DFT results

According to r²SCAN, alpha-Sr2VO4 [I4/mmm] has a density of states within about 0.2 eV of the Fermi level of 0.291 states/eV per atom, a spin polarisation near the Fermi level of 97.96 % and a largest spin moment on one atom of 0.997 μB. At the MS-PBEl level, Ba4Hf3Te10 [I4/mmm, #139] shows a density of states within about 0.4 eV of the Fermi level of 0.180 states/eV per atom. According to HSE, stannite Cu2ZnGeTe4 has a calculated band gap of 0.4 eV. At the rVV10 level, La2CCl2 [P-3m1, #164] shows an elastic constant C13 of 18.89 GPa, an elastic constant C33 of 38.16 GPa and an elastic constant C44 of 12.51 GPa. According to DFT-LDA, VTaCTe2 [P3m1, #156] (on the lattice of VTaCSe2) has a density of states within about 0.2 eV of the Fermi level of 0.398 states/eV per atom. According to GGA-PBEsol, ordered V6MoSi0.5Ge0.5 [Fm-3, #202] has an energy of formation of -0.2 eV per atom. According to SOGGA, SrGaSiH [P3m1, #156] (+2.4% biaxial strain in the (10-10) plane, other dimensions held) (remark: doubtful: the differences between the cells may be largely numerical noise or rounding; without LO-TO splitting) has a top optical phonon of 1083 cm⁻¹. At the MACE-MPA-0 (machine-learned potential) level, BaNbSb2O8 [P-3m1, #164] (remark: without LO-TO splitting) shows a top optical phonon of 786 cm⁻¹. At the SevenNet-0 (machine-learned potential) level, ScNi2Ga7 [I4/mmm] shows a shear modulus (Hill average) of 19.43 GPa, a Young's modulus (Hill average) of 53.92 GPa, an elastic constant C11 of 117.4 GPa, an elastic constant C12 of 55.34 GPa, an elastic constant C13 of 66.71 GPa and an elastic constant C33 of 106.1 GPa. According to HSE, scheelite calcium tungsten oxide (+2.25% shear strain between [110] and [001]) has a calculated smallest direct gap of 5.590 eV and a median energy of the optical transitions of 10.07 eV. At the r²SCAN+rVV10 level, Re2Ag [Fmmm, #69] shows a volume of 16 Å³ per atom. At the r²SCAN+D3(BJ)-ATM level, ScPtCuSn [F-43m] shows an energy of formation of -0.7 eV per atom. According to r²SCAN+D3(BJ), Hf2ReS3Se3 [Cm, #8] (-0.5% biaxial strain in the (001) plane) has a volume of 22 Å³ per atom. At the MACE-MPA-0 (machine-learned potential) level, TiBi [P63/mmc, #194] (started as P63/mmc) shows a volume of 23 Å³ per atom. According to GGA-PBEsol, Zr2SiC [P63/mmc, #194] (+1% biaxial strain in the (0001) plane) has a density of states within about 0.2 eV of the Fermi level of 0.362 states/eV per atom, an energy relative to the unstrained cell of 2.847 meV/atom and a mean in-plane stress, positive in tension of 2.825 GPa. According to r²SCAN, TiRuAs [P-62m, #189] (on the lattice of TiFeAs) has a density of states within about 0.2 eV of the Fermi level of 0.644 states/eV per atom. At the GGA-PBEsol level, IrHgTe4 [P2/m, #10] shows a mean distance from the Te site to its 3 nearest neighbours of 2.782 Å. At the DFT-LDA level, AuAlTiSe4 [I-4, #82] shows a volume of 23 Å³ per atom. At the HISS level, ScIrAl [P-62m, #189] shows a density of states within about 0.2 eV of the Fermi level of 0.445 states/eV per atom. At the r²SCAN0 level, ordered In0.75Al0.25P0.5Sb0.5 [P3m1, #156] (on the lattice of In3AlAs2Sb2) shows a calculated smallest direct gap of 0.701 eV. According to vdW-DF2, MgLaYAl [F-43m] has a volume of 28 Å³ per atom. At the r²SCAN level, Sc4Cu3Pd [Cmmm] shows a volume of 17 Å³ per atom. At the WC level, Nb3VC3 [R3m, #160] (remark: doubtful: it includes the strain energy of another functional's geometry) shows an energy of formation of -0.6 eV per atom. According to MACE-MPA-0 (machine-learned potential), ordered Mg0.4Zn0.6S0.2Se0.8 [R3m, #160] has a bulk modulus of 54 GPa.